When an O atom (bonded to 2 Ga and 2 Zn at 1.88 to 2.08 Å) in amorphous ternary oxide containing gallium and zinc in a mole ratio of 1 to 2 (undefected host, quenched structure no. 6) is calculated with HSE06 on r2SCAN geometries (remark: such values missed their lab check; a learned potential made the glass), the ¹⁷O quadrupolar coupling constant C_Q is -2.37 MHz. When an O atom (bonded to 2 In, 1 Ga and 1 Zn; 3.39 Å from the defect) at an O vacancy holding one H (charge -1; as H on metal; the missing O was bonded to 3 In and 1 Ga; nearest metals Ga at 1.8 Å, In at 2.2 Å, In at 2.4 Å, In at 2.5 Å and Ga at 3.4 Å) in amorphous In-Ga-Zn oxide (In:Ga:Zn = 2:1:2) is calculated with r2SCAN (remark: such values missed their lab check; a learned potential made the glass; it may ionize in a larger cell; metals trap two of the electrons, and in HSE06 such forms are almost never as stable as charge +1; the sign means little, as η is near 1), the ¹⁷O quadrupolar coupling constant C_Q is 1.33 MHz and the η<sub>Q</sub> is 0.98. We ran HSE06 on r2SCAN geometries on an O atom (bonded to 4 In; to 3 In without the defect; 3.03 Å from the defect) at an O vacancy (charge +2; the missing O was bonded to 3 In; nearest metals In at 1.9 Å, In at 2.0 Å, In at 2.2 Å, In at 3.7 Å and In at 3.9 Å) in amorphous ternary oxide containing indium and zinc in a mole ratio of 5 to 1 (remark: such values missed their lab check; a learned potential made the glass) and found that its ¹⁷O quadrupolar coupling constant C_Q is 1.60 MHz. When an O atom (bonded to 4 Zn; 3.50 Å from the defect) at interstitial H (charge -1; as a hydroxyl; nearest metals Zn at 2.3 Å, Zn at 2.5 Å, Zn at 2.8 Å, Zn at 3.0 Å and Zn at 3.4 Å) in amorphous ternary oxide containing gallium and zinc in a mole ratio of 1 to 5 is calculated with HSE06 on r2SCAN geometries (remark: such values missed their lab check; a learned potential made the glass; metals trap two of the electrons, and in HSE06 such forms are almost never as stable as charge +1; includes a lasting rearrangement of the glass), the ¹⁷O quadrupolar coupling constant C_Q is 3.89 MHz. When an O atom (bonded to 3 Zn; to 1 In and 3 Zn without the defect; 1.49 Å from the defect) at interstitial H (charge +1; as a hydroxyl; nearest metals In at 2.4 Å, Zn at 2.4 Å, Zn at 2.5 Å, Zn at 2.6 Å and Zn at 2.7 Å) in In-Ga-Zn oxide (amorphous, 2:1:3 metal atomic ratio) is calculated with r2SCAN (remark: such values missed their lab check; a learned potential made the glass), the ¹⁷O quadrupolar coupling constant C_Q is -3.14 MHz and the η<sub>Q</sub> is 0.81. We ran LAK on r2SCAN geometries on an O atom (bonded to 2 Ga and 2 Zn; 2.54 Å from the defect) at an O vacancy (charge 0; the missing O was bonded to 2 Ga and 1 Zn; nearest metals Ga at 1.7 Å, Zn at 1.7 Å, Ga at 2.4 Å, Ga at 3.2 Å and Ga at 3.5 Å) in amorphous ternary oxide containing gallium and zinc in a mole ratio of 2 to 1 (remark: such values missed their lab check; a learned potential made the glass) and found that its ¹⁷O quadrupolar coupling constant C_Q is 2.85 MHz. When an O atom (bonded to 2 In and 1 Ga; to 3 In and 1 Ga without the defect; 1.56 Å from the defect) at interstitial H (charge -1; as a hydroxyl; nearest metals In at 2.5 Å, In at 2.5 Å, In at 2.5 Å, Ga at 2.9 Å and Ga at 3.1 Å) in amorphous ternary oxide containing indium and gallium in a mole ratio of 1 to 2 is calculated with HSE06 on r2SCAN geometries (remark: such values missed their lab check; a learned potential made the glass; metals trap two of the electrons, and in HSE06 such forms are almost never as stable as charge +1; includes a lasting rearrangement of the glass), the ¹⁷O quadrupolar coupling constant C_Q is 4.10 MHz. We ran HSE06 on r2SCAN geometries on an O atom (bonded to 4 In; 3.43 Å from the defect) at an O vacancy (charge +2; the missing O was bonded to 3 In; nearest metals In at 2.2 Å, In at 2.5 Å, In at 3.1 Å, Ga at 3.5 Å and In at 3.5 Å) in In-Ga-Zn oxide (amorphous, 3:1:1 metal atomic ratio) (remark: such values missed their lab check; a learned potential made the glass) and found that its ¹⁷O quadrupolar coupling constant C_Q is -1.87 MHz.